{"formula": "bare Co(0001) surface", "case": "In atom (in CH3In; bonded to C, and to 3 Co of the surface) of reacted InMe3 (split into CH3In (on Co) and 2 × CH3 (on Co)), coverage 1.19 per nm²", "xc": "RPBE ΔSCF on r²SCAN+rVV10 geometries", "remark": "its lab check passed, but had no case like this; its calibration, in a metal, may not carry over; other products may be lower", "In 3d5/2 binding energy (referenced to the Fermi level, calibrated to one measured line) [eV]": 443.98}
{"formula": "B at the coincidence interface of Rh(111) with β-Si3N4(0001)", "case": "most stable site, one solute atom per 1.56 nm², matched at 25:3 surface cells, rotated by 30°, Si3N4 strained by 2% and 2%", "xc": "r2SCAN", "remark": "an idealized interface, with no sites tried inside the Si3N4", "distance between the boron solute and its closest nitrogen neighbor [angstrom]": 1.40, "net atomic charge of the B solute (Bader) [e]": 1.12, "Voronoi atomic volume of segregated B [Å³]": 10.1}
{"formula": "hydroxylated monoclinic ZrO2(-111), with 4.5 bridging OH per nm²", "case": "reaction O-H* + O-Hf(NEtMe)3* → (O)2Hf(NEtMe)2* + HNEtMe (later ligand exchange; following O-H* + Hf(NEtMe)4 → O-Hf(NEtMe)3* + HNEtMe; the grafted Hf is bonded to two O of the surface), 1.33 nm² cell", "xc": "RPBE//r²SCAN+rVV10", "remark": "r2SCAN+rVV10 missed its lab check on barriers", "activation energy [eV]": 0.69, "reverse reaction barrier relative to the adsorbed product state [eV]": 0.48}
{"formula": "wurtzite AlN with 33.3% Sc on the cation sublattice", "case": "(0001) film at -2% biaxial strain, one quasi-random Al32Sc16N48 cell, uniform polarization reversal through the layered hexagonal structure", "xc": "PBEsol", "remark": "not checked against measurements", "polarization switching barrier [meV per formula unit]": 330.1, "energy difference between the reversed and initial states at fixed dopant positions [meV per formula unit]": 1.2}
{"formula": "interstitial hydrogen close to the interface of m-HfO2(001) with amorphous SiO2", "case": "5.6 Å into the monoclinic HfO2 from interface 2, bonded to 1 O at charge +1, bonded to 3 Hf at charge -1", "xc": "HSE06", "remark": "one site in one model; the H stays a proton, with its electrons on the stack's own atoms; this method missed its lab check", "isotropic part of the 177Hf hyperfine tensor at the atom with the largest spin, charge state 0 [MHz]": 20.9}
{"formula": "F impurity in a Σ7 [-111](321) symmetric tilt boundary of BCC Mo", "case": "1.08 solute atoms per nm²", "xc": "RPBE", "remark": "the same calculation in r2SCAN missed its lab check", "strongest-binding-site segregation energy, relative to the most stable site in bulk Mo (negative if bound) [eV]": -2.40}
{"formula": "surface-hydroxylated m-HfO2(-111) (2.3 OH_t and 2.3 OH_br per nm²)", "case": "intact adsorbed AlMe3, coverage 0.76 per nm²", "xc": "r²SCAN on r²SCAN+rVV10 geometries", "adsorbate-induced vacuum level shift relative to the adsorbate-free surface [eV]": 0.16}
{"formula": "SiF4(s)", "case": "molecular crystal, space group I-43m, 1 formula unit per primitive cell, hypothetical packing copied from the Ge analogue", "xc": "PBE0-D4//rev-vdW-DF2", "remark": "the same calculation in rev-vdW-DF2 missed its lab check on differences between like compounds; melting and decomposition are ignored", "decadic logarithm of the saturation pressure p_sat in Pa at -175 °C": -6.7, "decadic logarithm of the saturation pressure p_sat in Pa at -125 °C": -0.1, "decadic logarithm of the saturation pressure p_sat in Pa at -75 °C": 3.1, "decadic logarithm of the saturation pressure p_sat in Pa at 25 °C": 6.2, "sublimation temperature T_sub at a vapour pressure of 1 mmHg [K]": 179}
{"formula": "additional F atom in a-TiSi", "case": "in one cell, at the most stable site, with nearby atoms Ti 2.05, Ti 2.15, Ti 2.16, Ti 2.24 Å away, without zero-point energy", "xc": "RPBE on rescaled r²SCAN geometries", "remark": "not checked against measurements; a learned potential made the glass", "E_sol (most stable site, per atom, vs. F2 gas) [eV]": -2.68}
{"formula": "amorphous mixed oxide of indium, gallium and zinc in the atomic proportions 1:3:2", "case": "O atom (bonded to 1 In and 2 Ga; 3.37 Å from the defect) at an O vacancy holding one H (charge -1; as H on metal; the missing O was bonded to 2 In and 1 Ga; nearest metals Ga at 1.8 Å, In at 1.8 Å, In at 2.0 Å, Ga at 3.2 Å and Ga at 3.2 Å)", "xc": "LAK on r²SCAN geometries", "remark": "such values missed their lab check; a learned potential made the glass; it may ionize in a larger cell; metals trap two of the electrons, and in HSE06 such forms are almost never as stable as charge +1", "¹⁷O NMR quadrupolar coupling parameter C_Q [MHz]": 4.13}
{"formula": "hydroxylated α-cristobalite SiO2(101) (single silanols, 4.9 OH/nm²)", "case": "band of the O-H stretch of OH bonded to Si (2 modes per cell) at the reacting site before the step O-H* + InMe3 → O-InMe2* + CH4, 1.6 nm² cell", "xc": "PBEsol", "remark": "not checked against measurements", "IIR per cell (E ⊥ surface) [km/mol]": 3.4}
{"formula": "gas-phase reaction BH2(NiPr2) → BH2(NHiPr) + propene", "xc": "ωB97M(2)//PBE0-D3(BJ)", "remark": "not checked against measurements", "HTS − H_reactants at 298 K, single step [kJ/mol]": 350.2}
{"formula": "OH⁻ attack on SiH(OSiH3)2–OSiH3 (molecular model of HSQ) in water with cleavage of the Si–O bond", "case": "3 further explicit waters, etchant at 1 mol/L, associative path", "xc": "ωB97M-V/C-PCM//B3LYP-D4", "remark": "this method missed its lab check", "Gibbs energy change ΔG for forming the prereaction complex from the separated reactants at 25 °C [kJ/mol]": 39.7, "G(TS1) − G(separated reactants) for Si–O bond formation with H transfer at 25 °C [kJ/mol]": 38.2, "free energy of the adduct intermediate relative to the isolated reactants at 25 °C [kJ/mol]": -4.2, "ΔG(isolated reactants → transition state 2) for cleavage of the Si–O bond at 25 °C [kJ/mol]": 20.8, "relative Gibbs energy of the post-reaction complex (25 °C, separated reactants as zero) [kJ/mol]": -10.3}
{"formula": "Si", "case": "H_i-Ge_Si, net spin 0 μB at charge +1 and 1 μB at charge 0", "xc": "DD-r²SCAN", "remark": "one charge is never the lowest (negative U); such values missed their lab check", "energy released on relaxing charge state +1 from the equilibrium geometry of charge state 0 to its own [eV]": 0.04, "S (q = +1, from the q = 0 geometry)": 1.4, "energy of the effective phonon mode at charge +1, 1D configuration coordinate for the +1/0 transition [meV]": 31, "energy released on relaxing charge state 0 from the equilibrium geometry of charge state +1 to its own [eV]": 0.04, "S (q = 0, from the q = +1 geometry)": 1.3, "energy of the effective phonon mode at charge 0, 1D configuration coordinate for the +1/0 transition [meV]": 30}
{"formula": "AuAl2", "sg": "Fm-3m, No. 225", "case": "O at a vacancy trap on the Au sublattice, O next to 3 Al, including the vacancy's formation, O taken from H2O with release of H2, removed Au referred to the pure element", "xc": "r²SCAN+rVV10 on rescaled r²SCAN geometries", "remark": "not checked against measurements", "solution energy without ZPE correction [eV]": 1.61, "solution energy including r2SCAN zero-point energy [eV]": 1.38}
{"formula": "reaction Zr(SH)3(g) + e⁻ → Zr(SH)2⁺(g) + SH⁻(g) + e⁻", "xc": "r²SCAN-D4//ωB97X-D3(BJ)", "remark": "not checked against measurements", "thermochemical threshold at 0 K [eV]": 8.53}